Within HSE06@PBE, a nanosheet of GaTe (gallium(II) telluride) (180°-twisted bilayer, Te-on-Te stacking) is found to have an ionization potential of 5.3 eV.

A nanosheet of Bi2Se2Te (parallel bilayer, Se-on-Bi stacking) was studied in PBE+D3(BJ), where its ionization potential equals 5.5 eV.

Within PBE+D3(BJ), a sheet of WSSe (two layers, parallel, S over Se) (remark: doubtful) is found to have an ionization potential of 4.4 eV.

Within r2SCAN+D3(BJ)-ATM, a nanosheet of InGaSTe (remark: doubtful) is found to have an ionization potential of 5.5 eV.

A sheet of SnS2 (two layers, turned 180°, S over a deeper S) was studied in LDA, where its ionization potential equals 6.9 eV.

Within rev-vdW-DF2, a sheet of Ge2SbBiSe5 (remark: doubtful) is found to have an ionization potential of 5.6 eV.

Within SCAN, a sheet of Sb2Se2Te (two layers, turned 180°, Se over Te) is found to have an ionization potential of 5.4 eV.

A nanosheet of Bi2Te3 (bismuth(III) telluride) was studied in LDA, where its ionization potential equals 5.6 eV.

Within HSE06, a nanosheet of BiSbSe2Te (2L, parallel orientation, Se eclipsing Se) (remark: doubtful: the result may have an error that comes from the set-up or the analysis) is found to have an ionization potential of 5.9 eV.

Within LDA, a nanosheet of MoTe2 (molybdenum(IV) telluride) (bilayer, 0° twist, Te at the hollow site) (remark: doubtful) is found to have an ionization potential of 4.9 eV.

A nanosheet of In2SeS (bilayer, 180° twist, Se on top of S) was studied in PBE+D3(BJ) (remark: doubtful), where its ionization potential equals 6.2 eV.

Within PBE+D4, a sheet of InGaSeTe (two layers, parallel, Se over Ga) (remark: doubtful) is found to have an ionization potential of 4.8 eV.

Within PBE+D3(BJ), a nanosheet of GaSe (gallium(II) selenide) (2L, parallel orientation, Se eclipsing Se) is found to have an ionization potential of 5.6 eV.

Within PBE+D3(BJ), a nanosheet of SnSiCS (180°-twisted bilayer, Sn-on-Sn stacking) (remark: doubtful) is found to have an ionization potential of 3.7 eV.

Within PBEsol+D3(BJ), a nanosheet of Bi2S3 (bismuth trisulfide) (parallel bilayer, S-on-Bi stacking) is found to have an ionization potential of 5.9 eV.

Within HSE06@PBE, a nanosheet of WS2 (tungsten disulphide) is found to have an ionization potential of 5.9 eV.